Simulation summary

| Compound | Case | Functional | Remark | Ga 1s binding energy shift without final-state effects, relative to the Ga average in the defect-free film [eV] | Defect-induced initial-state shift in the Ga 1s binding energy of the same atom [eV] |
|---|---|---|---|---|---|
| InGaZnO$_4$ with an amorphous structure | Ga atom (bonded to 4 O; 2.24 Å from the defect) at an O vacancy holding one H (charge +1; as H on metal; the missing O was bonded to 3 In and 1 Ga; nearest metals In at 2.1 Å, In at 2.2 Å, Ga at 2.3 Å, In at 2.3 Å and Ga at 3.3 Å) | DFT-r2SCAN | not checked against measurements; a learned potential made the glass; without the cell's charged background, about 0.2 eV higher per unit of positive charge; with the core hole its sign may differ | 0.62 | 0.30 |